First-principles data

Crystal & Symmetry & Functional & Remark & Result \\
\hline
Al₂MgGeO₆ & R3 & HSE06+BSE & - & n(589 nm) with excitonic effects 1.862 \\
Sc₃NaK₂Se₆ & Cm & r2SCAN+D3(BJ) & - & one-third of the trace of the high-frequency dielectric tensor 5.899; polarization-averaged long-wavelength refractive index 2.429 \\
Au₂Rb₂SeS₃ & Amm2 & r2SCAN+rVV10 & doubtful & directional harmonic mean hole mass ⟨1/mh*⟩⁻¹ 0.983 m₀ \\
FeNb₂Ta₂ & I4/mmm & PBEsol & doubtful: it relaxed to a cell whose proportions differ from the given one's by over 8% & N(E) within ~0.4 eV of EF 0.821 states/eV per atom; spin polarization around the Fermi energy 4.88 %; maximum spin magnetic moment on a single atom 0.873 μ_B \\